crystal	space group	case	theory	remark	result
(11-20) IrCu surface	R-3m	8.0 Å film	BLYP	-	N(E) within ~0.2 eV of EF 1.225 states/eV per atom
LiRuGa2	-	(110) slab, about 11 Å thick	DFT (PBEsol)	-	N(E) within ~0.2 eV of EF 0.462 states/eV per atom
(100) PtNiAl2 surface	P21	4.7 Å film	DFT (r2SCAN)	-	N(E) within ~0.2 eV of EF 0.435 states/eV per atom
MgCo2	P63/mmc	(10-10) surface, 8.2 Å film	DFT (PBEsol)	-	N(E) within ~0.2 eV of EF 1.009 states/eV per atom; spin polarization near the Fermi level -53.10 %; highest spin moment of any atom 1.605 μ_B
(100) Pt4Pd surface	C2/m	8.0 Å film	DFT (PBEsol)	-	N(E) within ~0.2 eV of EF 1.714 states/eV per atom
Hf2Ta3C5	Immm	(010) surface, 4.5 Å film	DFT (PBE)	doubtful	N(E) within ~0.2 eV of EF 0.237 states/eV per atom
GeSb2Te4	R-3m	(10-11) surface, 7.3 Å film	DFT (PBE)	-	N(E) within ~0.2 eV of EF 0.485 states/eV per atom
(001) B1 ScSb surface	-	14.7 Å film	DFT (PBE)	-	N(E) within ~0.2 eV of EF 0.180 states/eV per atom
(11-20) HfMoN2 surface	P-6m2	7.3 Å film	DFT (PBEsol)	-	N(E) within ~0.2 eV of EF 0.545 states/eV per atom
(11-20) ZrMoN2 surface	P-6m2	4.4 Å film	DFT (LDA)	-	N(E) within ~0.2 eV of EF 0.751 states/eV per atom
CoNi2	P-3m1	-	vdW-DF	-	N(E) within ~0.2 eV of EF 1.173 states/eV per atom; average vF 3.117 10⁵ m/s; spin polarization near the Fermi level -73.98 %; highest spin moment of any atom 1.654 μ_B
(11-20) S surface	Pm-3m	5.3 Å film	DFT (PBEsol)	doubtful	N(E) within ~0.2 eV of EF 0.401 states/eV per atom
(100) FeCo2Ni surface	I-4m2	5.2 Å film	DFT (PBEsol)	-	N(E) within ~0.2 eV of EF 1.118 states/eV per atom; spin polarization near the Fermi level -73.98 %; highest spin moment of any atom 2.886 μ_B
(111) Nb surface	-	7.6 Å film	optB88-vdW	-	N(E) within ~0.2 eV of EF 1.095 states/eV per atom
(111) L12 Pt3Zn surface	-	6.7 Å film	PW91	-	N(E) within ~0.2 eV of EF 0.969 states/eV per atom
(0001) alpha-Ti surface	P63/mmc	6.9 Å film	DFT (PBEsol)	-	N(E) within ~0.2 eV of EF 2.068 states/eV per atom